Computed values

1. one Mo atom on a free-standing h-BN sheet, one layer thick, with a 21.8° grain boundary built from 5-7 dislocation cores with B-B bonds, adsorbed from above: r2SCAN+rVV10 net Bader charge of Mo 0.23 e, Hirshfeld-partitioned spin magnetization on Mo 5.29 μ_B, total spin moment of the cell 6 μ_B, closest Mo–B distance 2.57 Å
2. freestanding (010)-oriented monoclinic HfO2 (P21/c) thin film with a thickness of 5 cation layers, no adsorbates: r2SCAN+rVV10 (remark: not checked against measurements; it may have no barrier to the lower form; only metastable) magnitude of the in-plane cation–anion polar displacement at the film center 0.057 Å, abs. OOP polar displacement, cations vs. anions, film center 0.022 Å
3. antimony- and nitrogen-doped TiO2 anatase (2 Sb in place of titanium and 2 N in place of oxygen in 8 formula units), lowest in energy of the arrangements tried, cell shape and volume relaxed: LDA (remark: the same calculation in r2SCAN+rVV10 missed its lab check; these methods wrongly put other TiO2 phases below rutile) total-energy difference (this phase minus rutile) 22.6 meV per formula unit
4. β-Si3N4(0001) with surface densities of 6.0 nm⁻² for NH2 and 6.0 nm⁻² for NH, band of the rock of NH2 bonded to Si (the higher in wavenumber of 2 such; 4 modes per cell) at the reacting site after the step N-H* + MoF6 → N-MoF5* + HF, computational cell 1.5 nm² in area: r2SCAN+rVV10 (remark: such values missed their lab check in r2SCAN+rVV10; the product may have lower forms) harmonic frequency ω of the band's lowest-frequency mode 845 cm-1, upper end of the band's harmonic frequency range 907 cm-1, harmonic IR band position for out-of-plane polarization 894 cm-1, harmonic vibrational frequency (E ∥ surface) 884 cm-1
5. 4H-SiC (P63mc), interstitial W, 4H polytype, charge +1, spin 1/2, about C3v symmetry, nucleus: C with 4 Si at 1.82 to 2.05 Å and 1 W at 2.19 Å, 2.19 Å from the atom with the most spin, mean of 3 alike: PBEsol on HSE06 geometries ¹³C Fermi contact term a 0.43 MHz, dipolar part of the ¹³C hyperfine interaction, (A∥ − A_iso)/2 5.46 MHz, integrated spin magnetization in the atom's Voronoi volume 0.069 electrons
6. bare alpha-MoO3(010), etch step ClF3(g) → ClF2 (on 1 O) + F (on 1 Mo) (ClF3 breaking its Cl-F bond), periodic surface cell, 1.29 nm² in area: r2SCAN+rVV10 (remark: the slab may be too thin) Bader charge of the reacting Cl atom at the transition state 1.31 e, Bader charge of the reacting F atom at the transition state -0.62 e
7. polar orthorhombic (Pca21) HfO2 with Mg on 3.12% of the cation sites and compensating vacancies on 1.56% of the O sites, stress-free, one quasi-random Hf31MgO63 cell, uniform polarization reversal with the polar and spacer layers swapping roles: PBEsol (remark: not checked against measurements) ΔE between final and initial polarization states, E_final − E_initial, with dopants kept on their original sites 18.4 meV per formula unit, switched charge density along c divided by two (P_s) 51.4 μC cm⁻²
8. OH-terminated amorphous SiO2 (4.1 OH nm⁻²), tricarbonyl(cycloheptatriene)molybdenum adsorbed on a full inhibitor layer of (dimethylamino)trimethylsilane (bound by SiMe3(NMe2) + H* → SiC3H9* + C2H7N; 2.8 per nm²), 1.45 nm² slab cell, gas phase at 10 Pa: transition-state theory on optB88-vdW//r2SCAN+rVV10 (remark: not checked against measurements; one patch of a glass that a learned potential made; the slab has a lower form; with estimated vibrations) common logarithm of the fraction of sites occupied by the intact molecule at equilibrium at 250 °C, disregarding reactions -6.9
9. cobalt silicide (CoSi2) (No. 225), free-standing (111) nanofilm (thickness 2.97 nm), 29 atomic planes thick, silicon outermost on each side, initially 1.53 Å from the silicon plane beneath, conduction along [10-1] at 300 K, decomposed by atomic-sphere weights: r²SCAN fraction of the ballistic conductance carried by layer 7 from the top (Si) 1.1 %, fraction of the ballistic conductance carried by layer 8 from the top (Si) 1.2 %, fraction of the ballistic conductance carried by layer 9 from the top (Co) 8.7 %, fraction of the ballistic conductance carried by layer 10 from the top (Si) 1.1 %, fraction of the ballistic conductance carried by layer 11 from the top (Si) 1.2 %, fraction of the ballistic conductance carried by layer 12 from the top (Co) 8.6 %
10. inward hopping of N at the Ru (0001) facet, N coverage 5.2 nm⁻² (3 per cell), least strongly bound atom, lowest-energy adsorption site → lowest-energy subsurface site (depth ≤ 2.15 Å), others stay on the surface: rev-vdW-DF2 (remark: not checked against measurements) overall activation barrier E_a (not ZPE-corrected) 2.73 eV, zero-point energy correction to the barrier -0.01 eV, pre-exp. factor (300 °C) 7.1e+12 s⁻¹
11. OH-terminated amorphous Al2O3 (7.2 OH nm⁻²), reaction [C4H9O3P]H* + MoOCl4 → [C4H9O3P]MoOCl3* + HCl at a full inhibitor layer of butylphosphonic acid (bound by BuPO3H2 + OH* → PC4H10O3* + H2O; 5.4 per nm²), 1.11 nm² of surface per supercell: r2SCAN+rVV10 (remark: not checked against measurements; from a constrained structure, not a true saddle; one patch of a glass that a learned potential made; the reference layer relaxed to a lower form; the slab has a lower form; the true top may be higher) saddle-point energy relative to the isolated reactants 0.82 eV, ΔE‡ (from the adsorbed state) 1.30 eV
12. Si_Rh defect 4.0 Å below the Rh(110) surface: rev-vdW-DF2 signed vertical distance of Si above the clean slab's top atoms -3.94 Å, displacement Δr of Si from its nominal lattice site 0.01 Å, distance from the silicon atom to its nearest rhodium neighbor 2.63 Å, net Bader charge of Si 0.71 e, greatest distance moved by a host atom 0.10 Å
13. amorphous InGaZnO4 of low density (5.24 g/cm³), Ga atom (neighbours O at 1.82, 1.85 and 1.89 Å; nearest metal Zn at 2.71 Å; 1.74 Å from the defect) with the most spin in its sphere at an O vacancy (charge +1; the missing O was bonded to 1 In, 1 Ga and 1 Zn; nearest metals Ga at 1.7 Å, In at 2.2 Å, Zn at 3.0 Å, Zn at 3.4 Å and Zn at 3.8 Å): r²SCAN (remark: not checked against measurements; a learned potential made the glass; this method's Ga and In couplings were 30 to 70% too small in two measured radicals; the isotropic part lacks core polarization; this form is never the stable one in HSE06) isotropic hyperfine coupling a_iso of gallium-69 1742 MHz, smallest-magnitude principal value of the ⁶⁹Ga hyperfine tensor 1669 MHz, ⁶⁹Ga hyperfine principal value (intermediate in magnitude) 1672 MHz, ⁶⁹Ga hyperfine coupling A_zz (largest-magnitude principal value) 1885 MHz
14. InP (F-43m) with Ge on 1.56% of the P sites (3.1×10²⁰ cm⁻³), periodic array of neutral dopants, at the undoped r2SCAN+rVV10 lattice, no spin-orbit coupling: TASK on r2SCAN geometries (remark: not checked against measurements; its carriers are neither clearly free nor bound) dopant-induced CB edge shift (host-core reference) 0.031 eV, remaining spectral weight at the bottom of the conduction band 99 %, CBM weight on Ge 0.5 %
15. bare W(110) slab, reaction MoCl5 → MoCl4* + Cl* at a full inhibitor layer of butylphosphonic acid (bound by BuPO3H2 → PC4H10O3* + ½ H2; 5.4 per nm²), 1.48 nm² of surface per supercell: optB88-vdW//r2SCAN+rVV10 (remark: not checked against measurements; an unconfirmed saddle) saddle-point energy relative to the isolated reactants -0.82 eV, change in transition-state energy due to the inhibitor (inhibited − uninhibited, most favorable site on each) 5.17 eV
16. amorphous In-Ga oxide (In:Ga = 1:1), Ga atom (neighbours O at 1.83, 1.84, 1.86 and 1.88 Å; nearest metal In at 2.99 Å; 5.71 Å from the defect) at interstitial H (charge 0; as a hydroxyl; nearest metals Ga at 2.4 Å, Ga at 2.6 Å, In at 2.7 Å, In at 2.8 Å and Ga at 2.8 Å): LAK on r2SCAN geometries (remark: not checked against measurements; a learned potential made the glass; the isotropic part lacks core polarization; this form is never the stable one in HSE06) isotropic hyperfine coupling a_iso of gallium-69 45.2 MHz, smallest-magnitude principal value of the ⁶⁹Ga hyperfine tensor 42.6 MHz, ⁶⁹Ga hyperfine principal value (intermediate in magnitude) 42.9 MHz, ⁶⁹Ga hyperfine coupling A_zz (largest-magnitude principal value) 50.3 MHz
17. zirconium silicide (ZrSi2) (No. 63), point defect Co_Si, 4c silicon site, first neighbor another silicon atom 2.39 Å away: r²SCAN (remark: it's magnetic in only some functionals) ΔV_rel, 216-site supercell 0.2 Å^3, d_min(defect–Si) 2.22 Å, off-centre displacement of the Co defect atom from its site 0.08 Å, Bader charge of the Co defect atom -0.94 e, on-site magnetic moment of the Co point defect, component along the net moment of the supercell 1.14 μ_B
18. antipolar orthorhombic (Pbca) ZrO2 doped with 6.25 cat.% Ti, -1% biaxial strain relative to the polar phase's (001) plane, lowest-energy orientation for this phase, one Zr30Ti2O64 SQS cell: r2SCAN+rVV10 mean Ti charge state from Bader partitioning, positive for electron loss 2.36 e, mean Zr charge state from Bader partitioning, positive for electron loss 2.69 e, mean O charge state from Bader partitioning, positive for electron loss -1.33 e
19. regular Hf-O bond near the interface of amorphous HfO2 on monolayer MoS2, 2.1 Å into the amorphous HfO2 from interface 1, total charge 0, reaction: Hf-O + H2 → Hf-H + H-O: HISS + transition-state theory with a kT/h prefactor (remark: one path at one site in one model; not checked against measurements) log10 of the ZPE-corrected forward rate constant in s⁻¹ at 125 °C 4.4, log10 of the ZPE-corrected forward rate constant in s⁻¹ at 400 °C 8.1, log10(k_rev/s⁻¹) with zero-point energy correction at 125 °C 10.1, log10(k_rev/s⁻¹) with zero-point energy correction at 400 °C 11.5
20. pair of neutral I and Ta atoms in vacuum, lowest state identified, spin-unrestricted SCF: scalar-relativistic r2SCAN (remark: spin-contaminated, so the true ground state's may differ) N_α − N_β at R = 0.45 Å 0.00, N_α − N_β at R = 1.5 Å 0.00, N_α − N_β at R = 1.6 Å 0.00, N_α − N_β at R = 1.8 Å 0.00, N_α − N_β at R = 2 Å 0.00
21. an intermediate of the gas-phase ligand exchange RhCl(CO)2 + Al(C2H5)3 → Rh(C2H5)(CO)2 + Al(C2H5)2Cl, singlet, with both the old and the new bonds: ωB97M-V//ωB97X-D3(BJ) (remark: not checked against measurements) enthalpy relative to the separated reactants at 298 K -182.1 kJ mol⁻¹
22. GaN (P63mc) at a doping level of 1.2×10²¹ cm⁻³ (2.78% substitution of N by Te), periodically repeated neutral dopants, lattice constants fixed at the undoped r2SCAN values, no SOC: HSE06 on r2SCAN geometries (remark: not checked against measurements; the valence band edge is ill-defined) energy shift upon doping of the lowest component of the split valence band maximum -0.237 eV, spectral weight carried by the lowest component of the split valence band maximum 51 %, doping-induced shift of the second-lowest sublevel of the split valence band edge 0.358 eV, second-lowest-sublevel spectral weight of the split valence band edge E_v 43 %
23. gas-phase reaction Ti(NMe2)3(NEt2) → Ti(NMe2)2(NEt2) + NMe2: a collision-limit estimate on ωB97M-V//PBE0-D3(BJ) (remark: not checked against measurements; unsure, as CCSD(T) disagrees) log10 of the upper-bound first-order rate constant (s⁻¹) in the high-pressure limit at 200 °C -15.2, log10 of the upper-bound first-order rate constant (s⁻¹) in the high-pressure limit at 300 °C -9.2, log10 of the upper-bound first-order rate constant (s⁻¹) in the high-pressure limit at 400 °C -4.9
24. Co(0001) (clean surface), N atom (bonded to 2 C and Si, and to Co of the surface) of intact adsorbed SiMe3(NMe2), surface concentration Γ = 1.19 nm⁻²: r2SCAN+rVV10 nitrogen–carbon bond length 1.48 Å, nitrogen–silicon bond length 1.81 Å, N–Co bond length to the surface 2.24 Å, vertical distance above the highest heavy atom of the adsorbate-free surface 2.6 Å